crystal; case; functional; remark; O 1s core ionization energy (relative to the vacuum level of the surface with no adsorbate, calibrated using one experimental peak) [eV]; O 1s binding energy shift relative to the substrate peak [eV]
hydroxylated monoclinic ZrO2(-111) surface (4.5 bridging OH/nm²); "surface O atom (bonded to 3 Zr, and to Si of the adsorbate; 0.9 Å below the adsorbate-free surface's top heavy atom) beside intact adsorbed Si2H6, coverage 0.75 per nm²"; HSE06 ΔSCF on r2SCAN+rVV10 geometries; "its lab check passed, but had no case like this; a bond of the surface opens"; 534.79; 0.16